crystal & symmetry & case & theory & result \\
\hline
ordered In$_{0.5}$Al$_{0.5}$P$_{0.5}$As$_{0.5}$ & P3m1 & (11-20) surface, film thickness 8.1 Å & DFT (PBEsol) & calculated smallest valence-to-conduction band gap at the same k-point 1.648 eV \\
In3GaSe4 & Pm & sheet, 1 layer & optB88-vdW & calculated smallest valence-to-conduction band gap at the same k-point 1.463 eV \\
ZnGeSn$_{2}$O$_{6}$ & R3 & - & MACE-MPA-0 (machine-learned potential) & G$_{H}$ 46.58 GPa; E$_{VRH}$ 125.4 GPa; c$_{11}$ 210.7 GPa; c$_{12}$ 136.2 GPa; c$_{13}$ 87.86 GPa; c$_{33}$ 189.5 GPa \\
SnO$_{2}$ & - & (001)-oriented slab, thickness t ≈ 8 Å & DFT (PBEsol) & unit-cell parameter a 6.747 angstrom; unit-cell parameter b 6.747 angstrom; avg. NN distance r$_{NN}$ 2.009 angstrom; geometric thickness (center to center of the outermost atoms) 6.667 angstrom \\